r2SCAN+rVV10 shifted to the HSE06 gap predicts that K2SmTmTe4 (P2/m) has a refractive index at long wavelengths of 2.51, an electronic permittivity of 6.29, a refractive index at 589 nm of 2.82, a birefringence at long wavelengths of 0.181, a birefringence at 589 nm of 0.335 and an onset of direct absorption at 1 per μm of 2.74 eV. r2SCAN+U shifted to the HSE06 gap gives Ba4GdCo3O12 (Cm) a refractive index at long wavelengths of 2.47, an electronic permittivity of 6.08, a refractive index at 589 nm of 3.03, a birefringence at long wavelengths of 0.137, a birefringence at 589 nm of 0.251 and an onset of direct absorption at 1 per μm of 1.98 eV. r2SCAN+rVV10 shifted to the HSE06 gap gives C9H12Cl2NO4P (P-1) a refractive index at long wavelengths of 1.79, an electronic permittivity of 3.19, a refractive index at 589 nm of 1.86, a birefringence at long wavelengths of 0.451, a birefringence at 589 nm of 0.584 and a Abbe number of 11. r2SCAN+rVV10 shifted to the HSE06 gap predicts that Rb2AcNpTe4 (P2/m) has a refractive index at long wavelengths of 2.37, an electronic permittivity of 5.60, a refractive index at 589 nm of 2.63, a birefringence at long wavelengths of 0.182, a birefringence at 589 nm of 0.353 and an onset of direct absorption at 1 per μm of 2.34 eV. r2SCAN+rVV10 shifted to the HSE06 gap predicts that KLiY2Cl8 (P2/m) has a refractive index at long wavelengths of 1.70, an electronic permittivity of 2.89, a refractive index at 589 nm of 1.73, a birefringence at long wavelengths of 0.065, a birefringence at 589 nm of 0.072 and a Abbe number of 40. r2SCAN+U shifted to the HSE06 gap predicts that Ba2La2NiTe2O12 (R-3) has a refractive index at long wavelengths of 1.99, an electronic permittivity of 3.97, a refractive index at 589 nm of 2.03, a birefringence at long wavelengths of 0.044, a birefringence at 589 nm of 0.048 and a Abbe number of 39. r2SCAN+rVV10 shifted to the HSE06 gap predicts that NbIrSe4 (Cm) has a refractive index at long wavelengths of 3.85, an electronic permittivity of 14.8, a refractive index at 589 nm of 4.08, a birefringence at long wavelengths of 0.987, a birefringence at 589 nm of 0.554 and an onset of direct absorption at 1 per μm of 0.83 eV. r2SCAN shifted to the HSE06 gap gives AgSnTeO6 (C2/c) a refractive index at long wavelengths of 2.34, an electronic permittivity of 5.46, a refractive index at 589 nm of 3.41, a birefringence at long wavelengths of 0.498, a birefringence at 589 nm of 2.378 and an onset of direct absorption at 1 per μm of 1.98 eV. r2SCAN shifted to the HSE06 gap predicts that Cu2FeGeS4 (Pmn21) has a refractive index at long wavelengths of 2.80, an electronic permittivity of 7.86, a refractive index at 589 nm of 3.58, a birefringence at long wavelengths of 0.110, a birefringence at 589 nm of 0.456 and an onset of direct absorption at 1 per μm of 2.08 eV. r2SCAN+rVV10 shifted to the HSE06 gap gives Cs3Bi2P3S12 (P21/c) a refractive index at long wavelengths of 2.31, an electronic permittivity of 5.32, a refractive index at 589 nm of 2.45, a birefringence at long wavelengths of 0.084, a birefringence at 589 nm of 0.117 and a Abbe number of 12. r2SCAN shifted to the HSE06 gap gives CuIn5S8 (P-42m) a refractive index at long wavelengths of 2.44, an electronic permittivity of 5.96, a refractive index at 589 nm of 2.60, a birefringence at long wavelengths of 0.084, a birefringence at 589 nm of 0.172 and an onset of direct absorption at 1 per μm of 1.59 eV. r2SCAN+rVV10 shifted to the HSE06 gap predicts that C18H15N3O (P21) has a refractive index at long wavelengths of 1.86, an electronic permittivity of 3.45, a refractive index at 589 nm of 1.94, a birefringence at long wavelengths of 0.443, a birefringence at 589 nm of 0.551 and a Abbe number of 13.